Computed values

Task: estimate the RPBE//rev-vdW-DF2 result for cyclo[C(CC)CCHCHCHCH]* → cyclo[CCCHCHCHCH]* + C2* on the Mo(111) surface.
Answer: E_a from the adsorbed reactant 0.77 eV

Task: estimate the PBEsol on HSE06 geometries result for a Fe_Si center in β-Si3N4 (charge -2, spin 2, about Cs symmetry, nucleus: Fe with 4 N at 1.95 to 1.97 Å, part of the defect and with the most spin).
Answer: integrated spin magnetization in the atom's Voronoi volume 3.347 electrons